monoclinic HfO2 in P21/c, #14, In–vacancy complex (In_Hf–V_O), charge 0, spin 1/2, on the O site with 3 Hf at a mean 2.08 Å, about C1 symmetry, nucleus: Hf with 6 O at 1.99 to 2.22 Å, 3.26 Å from the atom with the most spin by DD-PBE0 on HSE06 geometries (remark: this charge is never the stable one; the isotropic part lacks core polarization) -> isotropic ¹⁷⁷Hf hyperfine coupling a 56.7 MHz, axial ¹⁷⁷Hf hyperfine coupling b (A∥ = a + 2b) 5.41 MHz